Ta2CS [R-3m] (-3.6% biaxial strain in the (10-10) plane) was studied in PBEsol, where its ε$_{⊥}$ (normal to the (10-10) plane) equals 3.193 %.

smithsonite (ZnCO$_{3}$) [No. 167] (ε$_{biax}$ = -3% in the (10-10) plane) was studied in PBE (remark: doubtful), where its ε$_{⊥}$ (normal to the (10-10) plane) equals 2.407 %.

rhombohedral PdAu intermetallic [No. 166] (ε$_{biax}$ = -1% in the (10-10) plane) was studied in PBEsol, where its ε$_{⊥}$ (normal to the (10-10) plane) equals 1.224 %.

Within PBE, Ge7Si3 [R3m] (-1.6% biaxial strain in the (10-10) plane) is found to have an ε$_{⊥}$ (normal to the (10-10) plane) of 0.773 %.

Within PBEsol, Ti4C3 [R-3m] (-3% biaxial strain in the (10-10) plane) is found to have an ε$_{⊥}$ (normal to the (10-10) plane) of 3.800 %.

rhombohedral SnSi$_{3}$Ge$_{4}$ [No. 160] (ε$_{biax}$ = -2.4% in the (10-10) plane) was studied in LDA, where its ε$_{⊥}$ (normal to the (10-10) plane) equals 1.557 %.

rhombohedral cobalt nickel silicide (Co$_{4}$NiSi$_{10}$) [No. 166] (ε$_{biax}$ = -1.5% in the (10-10) plane) was studied in PBE, where its ε$_{⊥}$ (normal to the (10-10) plane) equals 1.367 %.

Within PBEsol, rhombohedral magnesium zinc oxide (Mg$_{6}$ZnO$_{7}$) [No. 166] (ε$_{biax}$ = -2.25% in the (10-10) plane) is found to have an ε$_{⊥}$ (normal to the (10-10) plane) of 1.194 %.

Within PBEsol, rhombohedral cesium lithium scandium chloride (Cs$_{2}$LiScCl$_{6}$) [No. 166] (ε$_{biax}$ = +2.4% in the (10-10) plane) is found to have an ε$_{⊥}$ (normal to the (10-10) plane) of -1.464 %.

Ti3Nb2N5 [R-3m] (-2.4% biaxial strain in the (10-10) plane) was studied in PBE, where its ε$_{⊥}$ (normal to the (10-10) plane) equals 1.921 %.

Within PBEsol, MnS [R-3m] (-1.5% biaxial strain in the (10-10) plane) is found to have an ε$_{⊥}$ (normal to the (10-10) plane) of 1.164 %.

hexagonal tantalum tungsten carbide (TaW$_{3}$C$_{2}$) [No. 194] (ε$_{biax}$ = -1.5% in the (10-10) plane) was studied in PBEsol, where its ε$_{⊥}$ (normal to the (10-10) plane) equals 1.656 %.